Simulation summary

When barium orthosilicate [P2_1/m, monoclinic] is calculated with LAK (remark: doubtful), the hole mass (harmonic mean over directions) is 6.314 m_e.